| compound | system | method | result |
|---|---|---|---|
| HF adsorbed on the clean m-WO₃(001) surface | coverage 0.92 per nm², intact | r²SCAN+rVV10 | closest bonding distance of adsorbate F to surface W 2.33 Å; closest H···O hydrogen-bonding contact, adsorbate F-H as donor 1.53 Å; largest-magnitude change in F-H bond length on adsorption (signed) 0.064 Å |
| XeF₂/W(110), clean surface | coverage 0.88 per nm², reacted: split into Xe (on W) and 2 × F (on W), 2 Xe-F bonds opened | vdW-DF2 | closest bonding distance of adsorbate F to surface W 2.18 Å |